DFT results

Within LDA, orthorhombic MgSiN2 (Pna21) (+1% biaxial strain in the (010) plane) is found to have an orientationally averaged effective hole mass (harmonic average) of 1.341 m0, an E_strain of 1.991 meV per atom and a half-trace of the in-plane stress tensor (compression negative) of 3.018 GPa.
Within PBEsol, B33 ZrNi (Cmcm) (at 15 GPa) is found to have a calculated energy band gap of 0.00 eV. In the lab, ZrNi (CrB type, Cmcm) at ambient pressure shows a band gap of 0 eV (a metal, no gap).